First-principles data

Calculations on B-site Tl at the (111) ISF in BN [F-43m, #216] (charge 0) with r²SCAN yield a net atomic charge of Tl from Bader analysis, site nearest the fault plane of 1.38 e, a d_min(Tl–X) at the site nearest the fault plane, X = any neighboring atom of 1.945 Å, a net atomic charge of Tl from Bader analysis, far from the fault of 1.35 e, a nearest-neighbor distance of Tl far from the fault of 1.955 Å and a relaxation volume far from the fault of 18.1 Å³.
Calculations on substitutional Tl on the Si site at the (6,2) double Shockley stacking fault on the (0001) plane in SiC [P63mc, #186] (4H polytype, Zhdanov numbers counted towards the Si face, charge -1) with r2SCAN (VASP) yield a net atomic charge of Tl from Bader analysis, site nearest the fault plane of 0.8 e, a distance from Tl on the site closest to the fault plane to its nearest C neighbor of 2.162 Å, an off-site shift Δr(Tl) at the site closest to the fault of 0.01 Å, a net atomic charge of Tl from Bader analysis, far from the fault of 0.8 e, a distance from Tl to its nearest C neighbor in the bulk-like region far from the fault of 2.163 Å and an off-center displacement of Tl far from the fault of 0.01 Å.